{"compound": "a-In-Zn-O (cation ratio In:Zn = 2:1)", "system": "In atom (bonded to 5 O; to 6 O without the defect; 2.37 Å from the defect) at an O vacancy (charge +2; the missing O was bonded to 4 In; nearest metals In at 2.4 Å, In at 2.4 Å, In at 2.7 Å, In at 2.9 Å and Zn at 3.6 Å)", "method": "r²SCAN", "remark": "such values missed their lab check, which had only other elements; a learned potential made the glass", "C_Q(¹¹⁵In) [MHz]": -210, "quadrupole asymmetry parameter η": 0.36}
{"compound": "C-type scandium(III) oxide", "system": "F_O–Al_Sc center, charge -1, on the Sc site with 6 O at 2.12 Å, atom: Sc with 5 O at 2.06 to 2.31 Å and 1 F at 2.19 Å, 2.2 Å from the defect", "method": "PBEsol ΔSCF on r2SCAN geometries", "remark": "such values missed their lab check, which had only other elements; less sure, as charge may have moved towards the hole", "ΔE_B(Sc 2p) relative to the same site in the perfect lattice [eV]": -1.68, "Sc 2p core-level binding energy shift relative to the average over Sc sites in the perfect crystal [eV]": -1.70}
{"compound": "a-Ga-Zn-O (cation ratio Ga:Zn = 1:2)", "system": "O atom (neighbours Zn at 1.87 Å (which has 4 O), Zn at 1.88 Å (4 O), Zn at 1.93 Å (4 O); 2.84 Å from the defect) at an O vacancy with one H 3.9 Å away (charge -1; as H on metal; the missing O was bonded to 4 Zn; the metals nearest to the vacant site are Zn at 1.6 Å, Zn at 1.8 Å, Zn at 1.9 Å, Zn at 2.1 Å and Zn at 2.9 Å)", "method": "HSE06 on r2SCAN geometries", "remark": "such values missed their lab check; a learned potential made the glass; it may ionize in a larger cell; metals trap two of the electrons, and in HSE06 such forms are almost never as stable as charge +1", "¹⁷O quadrupole coupling constant (C_Q) [MHz]": 4.48, "quadrupole asymmetry parameter η": 0.57}
{"compound": "a-In-Zn-O (cation ratio In:Zn = 1:1)", "system": "O atom (bonded to 1 In and 2 Zn; 3.67 Å from the defect) at an O vacancy with one H 2.2 Å away (charge -1; as H on metal; the missing O was bonded to 2 In and 1 Zn; the metals nearest to the vacant site are Zn at 1.7 Å, In at 1.7 Å, In at 1.9 Å, Zn at 3.1 Å and Zn at 3.5 Å)", "method": "HSE06 on r2SCAN geometries", "remark": "such values missed their lab check; a learned potential made the glass; it may ionize in a larger cell; metals trap two of the electrons, and in HSE06 such forms are almost never as stable as charge +1", "¹⁷O quadrupole coupling constant (C_Q) [MHz]": 4.20}
{"compound": "TiB2", "space_group": "P6/mmm", "system": "V migration by the vacancy mechanism, on Ti's site, paired with a vacancy of Ti", "method": "r²SCAN", "remark": "this method missed its lab check; may not be converged with the cell's size", "diffusion activation energy at constant vacancy concentration [eV]": 5.74}
{"compound": "the reaction RuO4* → RuO3* + O* on Ru/Si-terminated CsCl-type RuSi(110) precovered with 16.5 Ru per nm²", "system": "0.97 nm² cell", "method": "optB88-vdW//rev-vdW-DF2", "remark": "the same calculation in rev-vdW-DF2 missed its lab check on clean surfaces' barriers; the surface itself rearranges; it may split as it lands; the program warned about an electronic state", "activation energy (E_a) relative to the adsorbed reactant state [eV]": 0.17}
{"compound": "the aqueous reaction H2O + GeF2(OH)(OSiH3) → SiH3(OH) + GeF2(OH)2", "system": "undissociated molecules at 1 mol/L in pure water, no explicit solvent", "method": "ωB97M-V/C-PCM//B3LYP-D4", "remark": "checked against only a few measurements", "change in Gibbs energy on reaction at 25 °C [kJ/mol]": -4.2}
{"compound": "zirconium disilicide", "space_group": "#63", "system": "interstitial Mo diffusion, c < a < b setting", "method": "r²SCAN", "net atomic charge of Mo from Bader analysis, lowest-energy state [e]": -0.59, "magnetic moment of Mo in the lowest-energy state [Bohr magnetons]": 0, "ground-state relaxation volume [Å^3]": 23.8, "nearest molybdenum-silicon separation in the lowest-energy state [Å]": 2.34, "nearest molybdenum-zirconium separation in the lowest-energy state [Å]": 2.91}
{"compound": "hafnium dioxide", "space_group": "#137", "system": "Ir_Hf", "method": "G0W0 from r2SCAN + r2SCAN relaxation energies", "remark": "spin-orbit coupling matters here, and is left out; less sure for a partly filled d or f shell; the host's gap may be too narrow; not converged with the cell's size; not checked against measurements", "trap level E_t − E_v (0/1-) [eV]": 3.20, "trap level E_t − E_v (1-/3-) [eV]": 3.75}
{"compound": "a Ga dangling bond (backed by two As and one O) with Ge in place of the Ga near the interface of Al2O3 on Ga-terminated GaAs(001)", "system": "0.7 Å into the GaAs from interface 1, the upper cation-terminated (001) face of GaAs against Al2O3", "method": "HSE", "remark": "one site in one model", "total spin magnetisation in charge state 0 [Bohr magnetons]": 0.00, "shortest bond distance from the Ge atom, to a neighbouring O, charge state 0 [Å]": 1.972, "net atomic charge on the Ge atom from IAO population analysis, charge state 0 [e]": 0.38}
{"compound": "bare Mo(110)", "system": "band of the rock of CH3 bonded to N (mixed with the wag of CH2 bonded to two Mo and N; 2 modes per cell) at the reacting site after the step NMe2* → MeN=CH2* + H* (earlier: NMe2 is adsorbed alone), 1.1 nm² cell", "method": "r2SCAN+rVV10", "remark": "such values missed their lab check in r2SCAN+rVV10; the product may have lower forms", "ω_harm (lowest mode of the band) [cm⁻¹]": 1099, "harmonic wavenumber of the highest mode in the band [cm⁻¹]": 1122}
{"compound": "MoCl2F2 + HF → MoClF3 + HCl (gas-phase protonolysis)", "method": "ωB97X-D3(BJ)", "entropy change of the reaction at 298 K and 1 bar [J/(mol K)]": 0.9, "ZPE contribution to the enthalpy of reaction [kJ/mol]": -4.6}